DFT results

[r²SCAN+rVV10] Ba3SrAs2N (Immm, #71): number of 2p electrons per nitrogen atom in filled states = 4.5, barycentre of the filled part of the N 2p band referenced to the Fermi energy = -1.44 eV
[r²SCAN] La3Hf2N6 (lanthanum hafnium nitride) (I4/mmm, #139): number of 2p electrons per nitrogen atom in filled states = 4.0, barycentre of the filled part of the N 2p band referenced to the Fermi energy = -1.98 eV
[r²SCAN+rVV10] Zr2Br3Cl3 (P-62m): number of 4d electrons per zirconium atom in filled states = 2.5, VBM-referenced center of mass of the occupied Zr 4d partial DOS = -4.30 eV, number of 4p electrons per bromine atom in filled states = 5.3, VBM-referenced center of mass of the occupied Br 4p partial DOS = -4.56 eV, number of 3p electrons per chlorine atom in filled states = 5.3, VBM-referenced center of mass of the occupied Cl 3p partial DOS = -5.50 eV
[r²SCAN] LaCu2Zn4 (I4/mmm): number of 5d electrons per lanthanum atom in filled states = 3.3, barycentre of the filled part of the La 5d band referenced to the Fermi energy = -2.77 eV, number of 4f electrons per lanthanum atom in filled states = 0.2, barycentre of the filled part of the La 4f band referenced to the Fermi energy = -1.69 eV, number of 3d electrons per copper atom in filled states = 9.8, barycentre of the filled part of the Cu 3d band referenced to the Fermi energy = -3.00 eV
[r²SCAN] Li2PbTa2O7 (lithium lead tantalum oxide) (I4/mmm, #139): number of 2p electrons per oxygen atom in filled states = 5.0, VBM-referenced center of mass of the occupied O 2p partial DOS = -2.41 eV
[r²SCAN+rVV10] Ba-Zn-Ga compound Ba6Zn2Ga (Fmmm, #69): number of 5p electrons per barium atom in filled states = 6.0, barycentre of the filled part of the Ba 5p band referenced to the Fermi energy = -14.28 eV, number of 3d electrons per zinc atom in filled states = 10, barycentre of the filled part of the Zn 3d band referenced to the Fermi energy = -7.16 eV, number of 4s electrons per gallium atom in filled states = 1.8, barycentre of the filled part of the Ga 4s band referenced to the Fermi energy = -5.55 eV
[r²SCAN] Mg2Pd8As (magnesium palladium arsenide) (P4/mmm, #123): number of 4d electrons per palladium atom in filled states = 9.4, barycentre of the filled part of the Pd 4d band referenced to the Fermi energy = -2.62 eV, number of 4s electrons per arsenic atom in filled states = 1.6, barycentre of the filled part of the As 4s band referenced to the Fermi energy = -12.23 eV, number of 4p electrons per arsenic atom in filled states = 3.4, barycentre of the filled part of the As 4p band referenced to the Fermi energy = -4.90 eV
[r²SCAN+rVV10] Rb3NdBi2S6 (rubidium neodymium bismuth sulfide) (C2/m, #12): number of 3p electrons per sulfur atom in filled states = 4.9, VBM-referenced center of mass of the occupied S 3p partial DOS = -1.56 eV
[r²SCAN] La2Rh4GaAs3 (lanthanum rhodium gallium arsenide) (P-4m2, #115): number of 4s electrons per gallium atom in filled states = 1.2, barycentre of the filled part of the Ga 4s band referenced to the Fermi energy = -6.92 eV, number of 4p electrons per gallium atom in filled states = 1.9, barycentre of the filled part of the Ga 4p band referenced to the Fermi energy = -3.22 eV, number of 4s electrons per arsenic atom in filled states = 1.5, barycentre of the filled part of the As 4s band referenced to the Fermi energy = -11.99 eV
[r²SCAN] SnVSe2 (tin vanadium selenide) (P-6m2, #187): number of 5s electrons per tin atom in filled states = 1.7, barycentre of the filled part of the Sn 5s band referenced to the Fermi energy = -6.57 eV, number of 5p electrons per tin atom in filled states = 2.1, number of 3d electrons per vanadium atom in filled states = 3.9, barycentre of the filled part of the V 3d band referenced to the Fermi energy = -2.11 eV, number of 4p electrons per selenium atom in filled states = 4.5
[r²SCAN] Zr-Pd-Pt-Zn compound ZrPdPtZn (I-4m2, #119): number of 3d electrons per zinc atom in filled states = 10, barycentre of the filled part of the Zn 3d band referenced to the Fermi energy = -7.71 eV
[r²SCAN] FeRhGe2 (iron rhodium germanide) (Pmc21, #26): number of 4p electrons per germanium atom in filled states = 2.8, barycentre of the filled part of the Ge 4p band referenced to the Fermi energy = -3.81 eV
[r²SCAN] La-Fe-Ga compound La3Fe7Ga2 (R-3m, #166): number of 4s electrons per gallium atom in filled states = 1.2, barycentre of the filled part of the Ga 4s band referenced to the Fermi energy = -6.71 eV, number of 4p electrons per gallium atom in filled states = 2.5, barycentre of the filled part of the Ga 4p band referenced to the Fermi energy = -2.99 eV
[r²SCAN] BaNi5Sn2 (Immm): number of 5p electrons per tin atom in filled states = 3.1, barycentre of the filled part of the Sn 5p band referenced to the Fermi energy = -3.09 eV
[r²SCAN] Ce-Ru-Al compound Ce2Ru2Al (Cmce, #64): number of 3p electrons per aluminum atom in filled states = 1.9, barycentre of the filled part of the Al 3p band referenced to the Fermi energy = -2.61 eV
[r²SCAN] In10SnS14 (Pm): number of 5s electrons per indium atom in filled states = 1.0, VBM-referenced center of mass of the occupied In 5s partial DOS = -5.73 eV, number of 5p electrons per indium atom in filled states = 1.5, number of 5s electrons per tin atom in filled states = 1.8, VBM-referenced center of mass of the occupied Sn 5s partial DOS = -5.32 eV, number of 5p electrons per tin atom in filled states = 1.6